Computed values

At the r2SCAN+rVV10 with HSE06 band edges level, tetragonal HgI2(001) on top of cubic RbCaF3(100) shows a valence band discontinuity ΔEv (positive if higher in the film) of 2.65 eV and a conduction band discontinuity ΔEc (positive if higher in the film) of -4.29 eV.
According to r2SCAN+rVV10, P63/mmc TiSe(10-10) on I4/mmm Ba4Sb2O(001) has a minimum interfacial distance of 3.20 Å and a potential step due to the interface dipole of 0.944 eV.
According to a dielectric-dependent hybrid + spin-orbit coupling, the interface of β-Ga1.5In0.5O3 with β-In0.5Al0.5GaO3, strained to β-Ga1.5In0.5O3 (−201) (remark: this method failed a lab check: barrier for holes) has a valence band discontinuity ΔEv (positive if higher in the first layer) of -0.0949 eV.
According to r2SCAN with HSE06 band edges, the Ga3Y/HfO2 interface (remark: a learned potential made the glass; doubtful) has a hole Schottky barrier of 4.43 eV.
At the r2SCAN+rVV10 with HSE06 band edges level, rhombohedral Bi2GeTe4(0001) on top of monoclinic BiVO4(010) shows a valence band discontinuity ΔEv (positive if higher in the film) of 2.48 eV and a conduction band discontinuity ΔEc (positive if higher in the film) of -0.316 eV.
At the r2SCAN+rVV10 level, hexagonal GaS(0001) on top of cubic BP(110) shows a work per unit area to separate the interface into two free surfaces of 0.263 J/m2, a minimum interfacial distance of 3.57 Å and a potential step due to the interface dipole of -0.0904 eV.
According to r2SCAN+rVV10 with HSE06 band edges, cubic Mo3Ge(110)/cubic BeTe(110) (remark: this method failed a lab check: a barrier's change between two metals on one substrate) has an electron Schottky barrier of 1.07 eV and a hole Schottky barrier of 1.31 eV.
According to r2SCAN+rVV10, cubic ZrN(100) on top of cubic InSb(100) (remark: this method failed a lab check: work of separation) has a work per unit area to separate the interface into two free surfaces of 1.29 J/m2.